First-principles data

DFT (PBE) run on GaAlP2 [P-4m2] finished: static relative permittivity = 11.7
DFT (PBEsol) run on GaAlB₂N₄ [P3m1, No. 156] finished: static relative permittivity = 10.5
DFT (PBEsol) run on In₂Al₃P₅ [Imm2, No. 44], +2% equibiaxial strain in (100), other strain components zero (remark: doubtful) finished: static relative permittivity = 12.2
r2SCAN+D3(BJ) run on InAlN2 [P3m1] finished: static relative permittivity = 10.0